{"compound": "HfIrGe", "space_group": "Pnma", "system": "relaxed using the r2SCAN functional, b the shortest axis and c the longest", "method": "r2SCAN+SOC", "specific Sharvin conductance, (001) plane [×10¹⁵ S/m²]": 0.392, "specific Sharvin conductance, (100) plane [×10¹⁵ S/m²]": 0.320, "specific Sharvin conductance, (010) plane [×10¹⁵ S/m²]": 0.342, "specific Sharvin conductance, (110) plane [×10¹⁵ S/m²]": 0.331, "specific Sharvin conductance, (101) plane [×10¹⁵ S/m²]": 0.375, "specific Sharvin conductance, (011) plane [×10¹⁵ S/m²]": 0.372}
{"compound": "LiPt7", "space_group": "Fm-3m", "method": "HSE", "remark": "not checked against measurements; this method has a lower state, which isn't used", "specific Sharvin conductance, (001) plane [×10¹⁵ S/m²]": 1.24, "specific Sharvin conductance, (110) plane [×10¹⁵ S/m²]": 1.24, "specific Sharvin conductance, (111) plane [×10¹⁵ S/m²]": 1.17, "ballistic conductance per area, mean over all planes [×10¹⁵ S/m²]": 1.24}
{"compound": "NbSn2", "space_group": "Fddd", "system": "structure optimized with r2SCAN, axes chosen so that c > b > a", "method": "LAK", "specific Sharvin conductance, (001) plane [×10¹⁵ S/m²]": 0.292, "specific Sharvin conductance, (100) plane [×10¹⁵ S/m²]": 0.349, "specific Sharvin conductance, (010) plane [×10¹⁵ S/m²]": 0.407, "specific Sharvin conductance, (110) plane [×10¹⁵ S/m²]": 0.374, "specific Sharvin conductance, (101) plane [×10¹⁵ S/m²]": 0.346, "specific Sharvin conductance, (011) plane [×10¹⁵ S/m²]": 0.398}
{"compound": "Na2AuSn3", "space_group": "P63/mmc", "system": "r2SCAN-optimized geometry", "method": "LAK", "specific Sharvin conductance, (0001) plane [×10¹⁵ S/m²]": 0.0896, "specific Sharvin conductance, (10-10) plane [×10¹⁵ S/m²]": 0.0939, "specific Sharvin conductance, (11-20) plane [×10¹⁵ S/m²]": 0.0975, "specific Sharvin conductance, (10-11) plane [×10¹⁵ S/m²]": 0.0893}
{"compound": "MoPt", "space_group": "Pmma", "system": "r2SCAN structure, axes b < a < c", "method": "r2SCAN+SOC", "specific Sharvin conductance, (001) plane [×10¹⁵ S/m²]": 0.430, "specific Sharvin conductance, (100) plane [×10¹⁵ S/m²]": 0.721, "specific Sharvin conductance, (010) plane [×10¹⁵ S/m²]": 0.812, "specific Sharvin conductance, (110) plane [×10¹⁵ S/m²]": 0.869, "specific Sharvin conductance, (101) plane [×10¹⁵ S/m²]": 0.643, "specific Sharvin conductance, (011) plane [×10¹⁵ S/m²]": 0.774}
{"compound": "BaCd2", "space_group": "Imma", "system": "structure optimized with r2SCAN, axes chosen so that c > b > a", "method": "GGA-PBEsol", "specific Sharvin conductance, (111) plane [×10¹⁵ S/m²]": 0.266}
{"compound": "LaZn4", "space_group": "Cmcm", "system": "r2SCAN structure, axes c < a < b", "method": "HSE", "specific Sharvin conductance, (001) plane [×10¹⁵ S/m²]": 0.474, "specific Sharvin conductance, (100) plane [×10¹⁵ S/m²]": 0.411, "specific Sharvin conductance, (010) plane [×10¹⁵ S/m²]": 0.401, "specific Sharvin conductance, (110) plane [×10¹⁵ S/m²]": 0.406, "specific Sharvin conductance, (101) plane [×10¹⁵ S/m²]": 0.445, "specific Sharvin conductance, (011) plane [×10¹⁵ S/m²]": 0.464}
{"compound": "TlBi2", "space_group": "P6/mmm", "system": "r2SCAN-optimized geometry", "method": "r2SCAN+SOC", "remark": "without dispersion, so weakly bound layers or chains may lie too far apart; the lattice has imaginary phonons at 295 K in one or more functionals", "specific Sharvin conductance, (0001) plane [×10¹⁵ S/m²]": 0.558, "specific Sharvin conductance, (10-10) plane [×10¹⁵ S/m²]": 0.499, "specific Sharvin conductance, (11-20) plane [×10¹⁵ S/m²]": 0.520, "specific Sharvin conductance, (10-11) plane [×10¹⁵ S/m²]": 0.626}